r²SCAN predicts that InGaZnO$_4$ (space group R3m) doped with 3.1×10²¹ cm⁻³ Lu on 25% of the In sites (non-SOC calculation, crystal with distinct Ga and Zn layers, ordered array of charge-neutral dopants, undoped lattice constants from r2SCAN) (remark: not checked against measurements) has an rms electron–impurity matrix element times supercell volume at momentum transfer 1.12 Å⁻¹, 2.69 eV from the band edge of 11 eV Å³.
HSE06 on r²SCAN geometries gives Si$_3$Ge (P-4m2) doped with phosphorus to 1.5×10²¹ atoms/cm³ (occupying 12.5% of the Ge sites) (ordered-alloy model without spin-orbit coupling, periodic arrangement of neutral dopant atoms, undoped bulk r2SCAN cell dimensions) (remark: not checked against measurements) an rms electron–impurity matrix element times supercell volume at momentum transfer 1.14 Å⁻¹, 0.20 eV from the band edge of 27 eV Å³.
r²SCAN gives N-substituted SiGe (F-43m, 0.926% N occupancy on the Si site, 2.2×10²⁰ cm⁻³) (ordered-alloy model without spin-orbit coupling, periodic arrangement of neutral dopant atoms, undoped bulk r2SCAN cell dimensions) (remark: not checked against measurements) an rms electron–impurity matrix element times supercell volume at momentum transfer 0.38 Å⁻¹, 0.00 eV from the band edge of 110 eV Å³.
TASK on r²SCAN geometries predicts that InGaZnO$_4$ (space group R3m) doped with 3.1×10²¹ cm⁻³ Zr on 25% of the Zn sites (non-SOC calculation, crystal with distinct Ga and Zn layers, ordered array of charge-neutral dopants, undoped lattice constants from r2SCAN) (remark: not checked against measurements) has an rms electron–impurity matrix element times supercell volume at momentum transfer 1.12 Å⁻¹, 2.69 eV from the band edge of 24 eV Å³.
HSE06 on r²SCAN geometries gives SiC (polytype 3C, space group F-43m, dopant N, C-site dopant occupancy 3.12%, concentration 1.5×10²¹ cm⁻³) (periodically doped with neutral impurities, r2SCAN cell parameters from before doping, excluding SOC) (remark: not checked against measurements) an rms electron–impurity matrix element times supercell volume at momentum transfer 1.44 Å⁻¹, 0.00 eV from the band edge of 52 eV Å³.
TASK on r²SCAN geometries gives Sn-doped 4H-SiC (P6₃mc, 1.0×10²¹ cm⁻³, 2.08% of Si sites substituted) (charge-neutral periodic doping, hexagonal site bonded to 4 carbon atoms, cell fixed to the undoped r2SCAN lattice, dopant site symmetry 3m, no spin-orbit interaction) (remark: not checked against measurements; another form is close in energy, and other methods may prefer it) an rms electron–impurity matrix element times supercell volume at momentum transfer 1.18 Å⁻¹, 0.00 eV from the band edge of 18 eV Å³.
r²SCAN predicts that hexagonal ZnO (P63mc) in which F substitutes for 2.08% of the O (dopant concentration 8.8×10²⁰ cm⁻³) (periodically doped with neutral impurities, r2SCAN cell parameters from before doping, excluding SOC) (remark: not checked against measurements) has an rms electron–impurity matrix element times supercell volume at momentum transfer 0.60 Å⁻¹, 1.05 eV from the band edge of 28 eV Å³.
HSE06 on r²SCAN geometries predicts that the P63mc phase of ZnO incorporating 2.6×10²¹ Mg atoms per cm³ in place of 6.25% of its Zn atoms (periodically doped with neutral impurities, r2SCAN cell parameters from before doping, excluding SOC) (remark: not checked against measurements) has an rms electron–impurity matrix element times supercell volume at momentum transfer 0.60 Å⁻¹, 1.05 eV from the band edge of 23 eV Å³.